Computed values

With DFT (PBEsol), we obtain for PbCdSnH$_{2}$ in P3m1 a calculated band gap of 0.00 eV.
With GW (G0W0 from PBE), we obtain for InAlO$_{3}$ in P6$_{3}$/mmc (biaxially strained by +1% in the (0001) plane, cell otherwise fixed) a calculated band gap of 3.86 eV.
Calculations on GaY2BN4 in P3m1 with HSE06@PBE yield a calculated band gap of 1.66 eV.
With PBE0, we obtain for wurtzite AlP in P63mc (on the lattice of GaP) a calculated band gap of 3.37 eV. In the lab, unstrained AlP (cubic, F-43m) shows a band gap of 2.42 eV.